Computed values

Ta4W4Mo3 (space group C2/m) | DFT-LDA (remark: doubtful: it includes the strain energy of another functional's geometry) | formation energy per atom -0.09 eV per atom
PdPtCuAl (space group No. 69) | optB88-vdW | calculated VBM–CBM gap 0.00 eV
NbOBr2 (niobium oxide dibromide) (space group No. 5), nanosheet, 1-layer-thick film | HSE06+D3 | conduction band minimum below the vacuum level 4.45 eV
Mg2Zn3SSe4(010) (space group No. 8), 6.0 Å thick layer | GGA-PBEsol | conduction band minimum below the vacuum level 3.53 eV
SmTl (space group Pm-3m), (110) surface, 5.5 Å film | PBEsol+SOC | magnetic moment 3.03 Bohr magnetons per atom
ordered PdSe0.5S1.5 (space group No. 4) | r²SCAN | lattice parameter a 5.650 Å | unit-cell parameter b 5.541 Å | unit cell dimension c 8.010 Å
In2GaAs2Sb(10-10) (space group No. 164), 13.6 Å thick layer | HSE (remark: doubtful: it includes the strain energy of another functional's geometry) | surface energy γ 0.59 J m-2
HfNb2IrO8 (space group No. 65), neutral O self-interstitial, 24-atom cell, μ_i = μ_i(pure element) | r²SCAN | defect formation energy -0.34 eV